First-principles data

V2NbC2 (C2/c) | PET-OMat-S (machine-learned potential) | bulk modulus K: 221 GPa